{"formula": "(Al, Mo) co-doped rutile TiO2 with 2 Al and 1 Mo on Ti sites in 8 formula units", "case": "zero-stress geometry, most favorable configuration found, SG Imm2, directions from the ideal rutile cell, a ≤ b", "xc": "DFT (LDA)", "remark": "the same calculation in PBEsol on the r2SCAN+rVV10 structure missed its lab check", "electronic contribution to the permittivity along a": 6.25, "b-axis optical permittivity": 6.25, "ε∞ along c": 7.09}
{"formula": "rutile TiO2 with 1 Ti replaced by Dy and 1 interstitial hydrogen in a supercell of 8 formula units", "case": "lowest in energy of the arrangements tried, relaxed to σij = 0, P1 space group, indexed on the ideal rutile cell with a ≤ b", "xc": "PBEsol on r2SCAN+rVV10 geometries", "remark": "this method missed its lab check", "electronic contribution to the permittivity along a": 6.22, "b-axis optical permittivity": 6.26, "ε∞ along c": 7.06}
{"formula": "rutile TiO2 with 2 Al for Ti and 1 O vacancy in 8 formula units", "case": "lowest arrangement found, (100) film at +2% biaxial strain, space group P1, the ideal rutile cell's axes", "xc": "PBEsol on r2SCAN+rVV10 geometries", "remark": "this method missed its lab check", "electronic contribution to the permittivity along a": 5.46, "b-axis optical permittivity": 5.68, "ε∞ along c": 6.50}
{"formula": "perovskite-type BaTiO3 in which calcium replaces 3 of the barium atoms in 8 formula units", "case": "a single unstressed quasirandom supercell of Pmm2 symmetry, pseudocubic cell edges a ≤ b ≤ c", "xc": "PBEsol on r2SCAN+rVV10 geometries", "remark": "this method missed its lab check", "electronic contribution to the permittivity along a": 6.16, "b-axis optical permittivity": 6.17, "ε∞ along c": 5.45}
{"formula": "a (100) superlattice of rutile TiO2 and GeO2", "case": "3 and 1 cation planes in turn, stress-free, space group P2/m, the ideal rutile cell's axes", "xc": "PBEsol on r2SCAN+rVV10 geometries", "remark": "this method missed its lab check", "electronic contribution to the permittivity along a": 6.34, "b-axis optical permittivity": 6.38, "ε∞ along c": 7.85}
{"formula": "Zn/Sb co-substituted anatase TiO2 with 1 Zn and 2 Sb on the Ti sublattice per 8 f.u.", "case": "most favorable arrangement found, P2 symmetry, no external stress, a ≤ b in the ideal anatase frame", "xc": "DFT (PBEsol)", "remark": "the same calculation in PBEsol on the r2SCAN+rVV10 structure missed its lab check", "electronic contribution to the permittivity along a": 5.61, "b-axis optical permittivity": 5.61, "ε∞ along c": 5.34}
{"formula": "rutile TiO2 with 2 Sc for Ti and 1 O vacancy in 8 formula units", "case": "lowest arrangement found, (110) film at 0% biaxial strain, space group Imm2, the ideal rutile cell's axes a ≤ b", "xc": "PBEsol on r2SCAN+rVV10 geometries", "remark": "this method missed its lab check; for one orientation of the dopants", "electronic contribution to the permittivity along a": 5.77, "b-axis optical permittivity": 5.77, "ε∞ along c": 6.44}
{"formula": "W-doped anatase TiO2 (2 W on Ti sites and 1 Ti vacancy per 8 formula units)", "case": "most favorable arrangement found, P2 symmetry, no external stress, a ≤ b in the ideal anatase frame", "xc": "PBEsol on r2SCAN+rVV10 geometries", "remark": "this method missed its lab check", "electronic contribution to the permittivity along a": 6.13, "b-axis optical permittivity": 6.13, "ε∞ along c": 5.57}
{"formula": "anatase TiO2", "case": "(001) film at +1% biaxial strain, space group I41/amd, the ideal anatase cell's axes a ≤ b", "xc": "DFT (PBEsol)", "remark": "the same calculation in PBEsol on the r2SCAN+rVV10 structure missed its lab check", "electronic contribution to the permittivity along a": 6.88, "b-axis optical permittivity": 6.88, "ε∞ along c": 6.35}
{"formula": "(Ga, Ta) co-doped rutile TiO2 with 3 Ga and 3 Ta on Ti sites in 8 formula units", "case": "single quasi-random configuration, unstressed, Imm2 (No. 44), undistorted rutile cell axes, a ≤ b", "xc": "DFT (PBEsol)", "remark": "the same calculation in PBEsol on the r2SCAN+rVV10 structure missed its lab check; its symmetry isn't settled", "electronic contribution to the permittivity along a": 5.47, "b-axis optical permittivity": 5.47, "ε∞ along c": 5.93}
{"formula": "CaTiO3 (perovskite)", "case": "(110) film at +2% biaxial strain, space group Pna21, pseudocubic axes a ≤ b", "xc": "DFT (PBEsol)", "remark": "the same calculation in PBEsol on the r2SCAN+rVV10 structure missed its lab check", "electronic contribution to the permittivity along a": 6.18, "b-axis optical permittivity": 6.18, "ε∞ along c": 5.80}
{"formula": "(111) SrTiO3/CaZrO3 perovskite SL", "case": "3 and 1 cation planes in turn, stress-free, space group R3, pseudocubic axes a ≤ b ≤ c", "xc": "PBEsol on r2SCAN+rVV10 geometries", "remark": "this method missed its lab check", "electronic contribution to the permittivity along a": 5.63, "b-axis optical permittivity": 5.63, "ε∞ along c": 5.64}
{"formula": "rutile TiO2 with 2 Ti replaced by La and 2 interstitial hydrogen in a supercell of 8 formula units", "case": "stress-free P-1 cell, most stable ordering found, in the frame of the ideal rutile cell with a ≤ b", "xc": "PBEsol on r2SCAN+rVV10 geometries", "remark": "this method missed its lab check; the rutile cell is probably only metastable; the rutile cell is partly reconstructed", "electronic contribution to the permittivity along a": 5.14, "b-axis optical permittivity": 5.31, "ε∞ along c": 5.74}
{"formula": "anatase-phase TiO2 in which tin replaces 4 of the titanium atoms in 8 formula units", "case": "one SQS realization, zero-stress geometry, s.g. P2221, axes in the parent anatase setting with a ≤ b", "xc": "PBEsol on r2SCAN+rVV10 geometries", "remark": "this method missed its lab check", "electronic contribution to the permittivity along a": 5.22, "b-axis optical permittivity": 5.22, "ε∞ along c": 5.07}
{"formula": "anatase-type TiO2–SiO2 superlattice with (001) stacking", "case": "3 and 1 cation planes in turn, stress-free, space group C2, the ideal anatase cell's axes a ≤ b", "xc": "DFT (PBEsol)", "remark": "the same calculation in PBEsol on the r2SCAN+rVV10 structure missed its lab check", "electronic contribution to the permittivity along a": 5.79, "b-axis optical permittivity": 5.79, "ε∞ along c": 5.61}
{"formula": "anatase TiO2 with 2 Sn for Ti in 8 formula units", "case": "one quasi-random cell, stress-free, space group C2/m, the ideal anatase cell's axes a ≤ b", "xc": "DFT (LDA)", "remark": "the same calculation in PBEsol on the r2SCAN+rVV10 structure missed its lab check", "electronic contribution to the permittivity along a": 6.00, "b-axis optical permittivity": 5.81, "ε∞ along c": 5.60}
{"formula": "CaTiO3 (perovskite, 8 f.u.) with Ta-for-Ti substitution (×2) and Ca vacancy (×1)", "case": "stress-free P1 cell, most stable ordering found, pseudocubic frame with a ≤ b ≤ c", "xc": "DFT (LDA)", "remark": "the same calculation in PBEsol on the r2SCAN+rVV10 structure missed its lab check", "electronic contribution to the permittivity along a": 5.97, "b-axis optical permittivity": 5.88, "ε∞ along c": 5.88}
{"formula": "RP-structured Ca3Hf2O7", "case": "(001) film at +2% biaxial strain, space group Cmc21, the ideal Ruddlesden-Popper cell's axes a ≤ b", "xc": "DFT (PBEsol)", "remark": "the same calculation in PBEsol on the r2SCAN+rVV10 structure missed its lab check", "electronic contribution to the permittivity along a": 4.22, "b-axis optical permittivity": 4.22, "ε∞ along c": 4.11}
{"formula": "La-substituted rutile TiO2 (8-f.u. supercell, 2 La_Ti, 1 oxygen vacancy)", "case": "lowest-energy configuration found, (001) film under -2% biaxial strain, space group P1, ideal rutile axes with a ≤ b", "xc": "PBEsol on r2SCAN+rVV10 geometries", "remark": "this method missed its lab check; the rutile cell is partly reconstructed", "electronic contribution to the permittivity along a": 4.98, "b-axis optical permittivity": 5.07, "ε∞ along c": 5.42}
{"formula": "anatase-phase TiO2 in which zirconium replaces 1 of the titanium atoms in 8 formula units", "case": "(001) film at +2% biaxial strain, space group P2, the ideal anatase cell's axes a ≤ b", "xc": "DFT (PBEsol)", "remark": "the same calculation in PBEsol on the r2SCAN+rVV10 structure missed its lab check", "electronic contribution to the permittivity along a": 6.38, "b-axis optical permittivity": 6.38, "ε∞ along c": 6.00}
{"formula": "rutile TiO2 with 2 Lu for Ti and 1 O vacancy in 8 formula units", "case": "lowest arrangement found, stress-free, space group Imm2, the ideal rutile cell's axes a ≤ b", "xc": "DFT (LDA)", "remark": "the same calculation in PBEsol on the r2SCAN+rVV10 structure missed its lab check", "electronic contribution to the permittivity along a": 5.53, "b-axis optical permittivity": 5.53, "ε∞ along c": 6.09}
{"formula": "NaCl-type MgO with 2 Be substituted for Mg per 16 formula units", "case": "(111) layer, ε_biaxial = -2%, one quasi-random configuration, SG P1, pseudocubic setting with a ≤ b ≤ c", "xc": "DFT (LDA)", "remark": "the same calculation in PBEsol on the r2SCAN+rVV10 structure missed its lab check", "electronic contribution to the permittivity along a": 3.14, "b-axis optical permittivity": 3.12, "ε∞ along c": 3.13}
{"formula": "perovskite BaZrO3", "case": "(001) film at +3% biaxial strain, space group Ima2, pseudocubic axes a ≤ b", "xc": "DFT (LDA)", "remark": "the same calculation in PBEsol on the r2SCAN+rVV10 structure missed its lab check; its symmetry isn't settled", "electronic contribution to the permittivity along a": 4.92, "b-axis optical permittivity": 4.92, "ε∞ along c": 4.94}
{"formula": "rutile modification of TiO2", "case": "(101) film strained 25% of the way to the lattice of WO2, space group P1, the ideal rutile cell's axes", "xc": "PBEsol on r2SCAN+rVV10 geometries", "remark": "this method missed its lab check; its symmetry isn't settled", "electronic contribution to the permittivity along a": 7.13, "b-axis optical permittivity": 7.23, "ε∞ along c": 8.81}